Simulation summary

gaseous SF3, name: sulfur trifluoride by G0W0@ωB97X-D3(BJ)//ωB97X-D3(BJ) (remark: not checked against measurements) => electron binding energy of occupied level 7, numbered downward from the highest with degenerate levels taken together 16.4 eV, electron binding energy of occupied level 8, numbered downward from the highest with degenerate levels taken together 17.6 eV, electron binding energy of occupied level 9, numbered downward from the highest with degenerate levels taken together 18.2 eV, electron binding energy of occupied level 10, numbered downward from the highest with degenerate levels taken together 19.0 eV, electron binding energy of occupied level 11, numbered downward from the highest with degenerate levels taken together 19.5 eV, electron binding energy of occupied level 12, numbered downward from the highest with degenerate levels taken together 19.9 eV
gaseous MoCl2(CO)3, name: tricarbonyldichloromolybdenum by G0W0@ωB97X-D3(BJ)//ωB97X-D3(BJ) (remark: not checked against measurements; a ground state's spin is unsure) => electron binding energy of occupied level 7, numbered downward from the highest with degenerate levels taken together 12.5 eV, electron binding energy of occupied level 8, numbered downward from the highest with degenerate levels taken together 13.1 eV, electron binding energy of occupied level 9, numbered downward from the highest with degenerate levels taken together 15.5 eV, electron binding energy of occupied level 10, numbered downward from the highest with degenerate levels taken together 15.9 eV, electron binding energy of occupied level 11, numbered downward from the highest with degenerate levels taken together 16.5 eV, electron binding energy of occupied level 12, numbered downward from the highest with degenerate levels taken together 17.2 eV
gaseous InMe(NEt2), name: (diethylamido)(methyl)indium by G0W0@ωB97X-D3(BJ)//ωB97X-D3(BJ) (remark: not checked against measurements) => electron binding energy of occupied level 7, numbered downward from the highest with degenerate levels taken together 12.3 eV, electron binding energy of occupied level 8, numbered downward from the highest with degenerate levels taken together 12.8 eV, electron binding energy of occupied level 9, numbered downward from the highest with degenerate levels taken together 13.3 eV, electron binding energy of occupied level 10, numbered downward from the highest with degenerate levels taken together 13.5 eV, electron binding energy of occupied level 11, numbered downward from the highest with degenerate levels taken together 13.8 eV, electron binding energy of occupied level 12, numbered downward from the highest with degenerate levels taken together 14.1 eV
gaseous ZrF3(OH), name: trifluoro(hydroxo)zirconium by G0W0@ωB97X-D3(BJ)//ωB97X-D3(BJ) (remark: not checked against measurements) => electron binding energy of occupied level 7, numbered downward from the highest with degenerate levels taken together 35.4 eV, electron binding energy of occupied level 8, numbered downward from the highest with degenerate levels taken together 39.8 eV, electron binding energy of occupied level 9, numbered downward from the highest with degenerate levels taken together 40.3 eV
gaseous TiF(NH3), name: amminefluorotitanium by G0W0@ωB97X-D3(BJ)//ωB97X-D3(BJ) (remark: not checked against measurements; a ground state's spin is unsure) => electron binding energy of occupied level 7, numbered downward from the highest with degenerate levels taken together 29.7 eV, electron binding energy of occupied level 8, numbered downward from the highest with degenerate levels taken together 32.9 eV, electron binding energy of occupied level 9, numbered downward from the highest with degenerate levels taken together 39.2 eV
gaseous IrH(CO)2, name: dicarbonylhydridoiridium by G0W0@ωB97X-D3(BJ)//ωB97X-D3(BJ) (remark: not checked against measurements) => electron binding energy of occupied level 7, numbered downward from the highest with degenerate levels taken together 16.1 eV, electron binding energy of occupied level 8, numbered downward from the highest with degenerate levels taken together 17.1 eV, electron binding energy of occupied level 9, numbered downward from the highest with degenerate levels taken together 19.0 eV, electron binding energy of occupied level 10, numbered downward from the highest with degenerate levels taken together 19.6 eV, electron binding energy of occupied level 11, numbered downward from the highest with degenerate levels taken together 35.0 eV
gaseous Rh(PF3)2, name: bis(trifluorophosphine)rhodium by G0W0@ωB97X-D3(BJ)//ωB97X-D3(BJ) (remark: not checked against measurements) => electron binding energy of occupied level 7, numbered downward from the highest with degenerate levels taken together 10.5 eV, electron binding energy of occupied level 8, numbered downward from the highest with degenerate levels taken together 13.2 eV, electron binding energy of occupied level 9, numbered downward from the highest with degenerate levels taken together 13.7 eV, electron binding energy of occupied level 10, numbered downward from the highest with degenerate levels taken together 13.8 eV, electron binding energy of occupied level 11, numbered downward from the highest with degenerate levels taken together 15.7 eV, electron binding energy of occupied level 12, numbered downward from the highest with degenerate levels taken together 16.1 eV
gaseous AsCl2(OiPr), name: dichloro(isopropoxy)arsine by G0W0@ωB97X-D3(BJ)//ωB97X-D3(BJ) => electron binding energy of occupied level 7, numbered downward from the highest with degenerate levels taken together 12.8 eV, electron binding energy of occupied level 8, numbered downward from the highest with degenerate levels taken together 13.1 eV, electron binding energy of occupied level 9, numbered downward from the highest with degenerate levels taken together 14.0 eV, electron binding energy of occupied level 10, numbered downward from the highest with degenerate levels taken together 14.1 eV, electron binding energy of occupied level 11, numbered downward from the highest with degenerate levels taken together 14.2 eV, electron binding energy of occupied level 12, numbered downward from the highest with degenerate levels taken together 15.4 eV
gaseous ScCp2(SiH3), name: bis(cyclopentadienyl)(silyl)scandium by G0W0@ωB97X-D3(BJ)//ωB97X-D3(BJ) (remark: not checked against measurements) => electron binding energy of occupied level 7, numbered downward from the highest with degenerate levels taken together 13.0 eV, electron binding energy of occupied level 8, numbered downward from the highest with degenerate levels taken together 13.4 eV, electron binding energy of occupied level 9, numbered downward from the highest with degenerate levels taken together 13.8 eV, electron binding energy of occupied level 10, numbered downward from the highest with degenerate levels taken together 14.0 eV, electron binding energy of occupied level 11, numbered downward from the highest with degenerate levels taken together 16.2 eV, electron binding energy of occupied level 12, numbered downward from the highest with degenerate levels taken together 17.7 eV
gaseous InMe(NEtMe), name: (ethylmethylamido)(methyl)indium by G0W0@ωB97X-D3(BJ)//ωB97X-D3(BJ) (remark: not checked against measurements) => electron binding energy of occupied level 7, numbered downward from the highest with degenerate levels taken together 12.5 eV, electron binding energy of occupied level 8, numbered downward from the highest with degenerate levels taken together 13.2 eV, electron binding energy of occupied level 9, numbered downward from the highest with degenerate levels taken together 13.8 eV, electron binding energy of occupied level 10, numbered downward from the highest with degenerate levels taken together 14.2 eV, electron binding energy of occupied level 11, numbered downward from the highest with degenerate levels taken together 15.1 eV, electron binding energy of occupied level 12, numbered downward from the highest with degenerate levels taken together 15.6 eV
gaseous NbO(OMe), name: methoxooxoniobium by G0W0@ωB97X-D3(BJ)//ωB97X-D3(BJ) (remark: not checked against measurements) => electron binding energy of occupied level 7, numbered downward from the highest with degenerate levels taken together 12.2 eV, electron binding energy of occupied level 8, numbered downward from the highest with degenerate levels taken together 15.6 eV, electron binding energy of occupied level 9, numbered downward from the highest with degenerate levels taken together 15.7 eV, electron binding energy of occupied level 10, numbered downward from the highest with degenerate levels taken together 15.8 eV, electron binding energy of occupied level 11, numbered downward from the highest with degenerate levels taken together 22.2 eV, electron binding energy of occupied level 12, numbered downward from the highest with degenerate levels taken together 26.5 eV
gaseous Hf(SiH3)Cl3, name: trichloro(silyl)hafnium by G0W0@ωB97X-D3(BJ)//ωB97X-D3(BJ) (remark: not checked against measurements) => electron binding energy of occupied level 7, numbered downward from the highest with degenerate levels taken together 13.6 eV, electron binding energy of occupied level 8, numbered downward from the highest with degenerate levels taken together 14.2 eV, electron binding energy of occupied level 9, numbered downward from the highest with degenerate levels taken together 17.7 eV, electron binding energy of occupied level 10, numbered downward from the highest with degenerate levels taken together 25.0 eV
gaseous CrO2HEt, name: ethylhydridodioxochromium by G0W0@ωB97X-D3(BJ)//ωB97X-D3(BJ) (remark: not checked against measurements) => electron binding energy of occupied level 7, numbered downward from the highest with degenerate levels taken together 13.8 eV, electron binding energy of occupied level 8, numbered downward from the highest with degenerate levels taken together 14.1 eV, electron binding energy of occupied level 9, numbered downward from the highest with degenerate levels taken together 14.2 eV, electron binding energy of occupied level 10, numbered downward from the highest with degenerate levels taken together 15.3 eV, electron binding energy of occupied level 11, numbered downward from the highest with degenerate levels taken together 16.5 eV, electron binding energy of occupied level 12, numbered downward from the highest with degenerate levels taken together 17.2 eV
gaseous La(SiH3)Cl2, name: dichloro(silyl)lanthanum by G0W0@ωB97X-D3(BJ)//ωB97X-D3(BJ) (remark: not checked against measurements) => electron binding energy of occupied level 7, numbered downward from the highest with degenerate levels taken together 12.3 eV, electron binding energy of occupied level 8, numbered downward from the highest with degenerate levels taken together 16.8 eV, electron binding energy of occupied level 9, numbered downward from the highest with degenerate levels taken together 23.2 eV, electron binding energy of occupied level 10, numbered downward from the highest with degenerate levels taken together 23.7 eV, electron binding energy of occupied level 11, numbered downward from the highest with degenerate levels taken together 27.1 eV, electron binding energy of occupied level 12, numbered downward from the highest with degenerate levels taken together 27.5 eV
gaseous HfF3(OH), name: trifluoro(hydroxo)hafnium by G0W0@ωB97X-D3(BJ)//ωB97X-D3(BJ) (remark: not checked against measurements) => electron binding energy of occupied level 7, numbered downward from the highest with degenerate levels taken together 31.4 eV, electron binding energy of occupied level 8, numbered downward from the highest with degenerate levels taken together 36.0 eV
gaseous WO2Br, name: bromodioxotungsten by G0W0@ωB97X-D3(BJ)//ωB97X-D3(BJ) (remark: not checked against measurements) => electron binding energy of occupied level 7, numbered downward from the highest with degenerate levels taken together 13.3 eV, electron binding energy of occupied level 8, numbered downward from the highest with degenerate levels taken together 13.9 eV, electron binding energy of occupied level 9, numbered downward from the highest with degenerate levels taken together 14.0 eV, electron binding energy of occupied level 10, numbered downward from the highest with degenerate levels taken together 14.2 eV, electron binding energy of occupied level 11, numbered downward from the highest with degenerate levels taken together 14.5 eV, electron binding energy of occupied level 12, numbered downward from the highest with degenerate levels taken together 14.8 eV